cubic GaAs, As-H pair (As_{Ga}–H_{i}), charge 0, spin 1/2, about C3v symmetry, nucleus: As with 1 H at 1.56 Å and 3 As at 2.52 Å, part of the defect, 2.52 Å from the atom with the most spin by DFT-HSE06 (remark: this charge is never the stable one) => ⁷⁵As NQCC -73.9 MHz, quadrupole asymmetry parameter 0.00, local spin population from Voronoi analysis 0.084 electrons, s-projected spin magnetization within the atom's PAW sphere 0.106 electrons, site-projected net spin of p character (PAW sphere) -0.009 electrons